At the rev-vdW-DF2 level, Si3H8* on CoSi2(111) (Si-terminated) with 9.0 Cl per nm² pre-adsorbed (1.12 nm² of surface per periodic cell) (remark: the surface itself rearranges; may include a further rebuilding of the surface) shows a sum of net atomic Bader charges over the adsorbate of 0.02 e, an adsorbate-induced work function change of 0.02 eV and a highest harmonic wavenumber of the adsorbate of 2164 1/cm.
At the r²SCAN level, sulfur substituting for cobalt at the coincidence interface between Si-terminated CoSi2(111) and Ru(0001) (most open Co site, substitutional, solute density 1 per 0.86 nm², matching ratio 7:13 surface cells, θ = 5.2°, Ru strain of 2% and 2%) (remark: not checked against measurements; an idealized interface, with no sites tried inside the Ru) shows a segregation energy relative to a substitutional site in bulk CoSi2 (negative = favorable segregation) of -0.30 eV.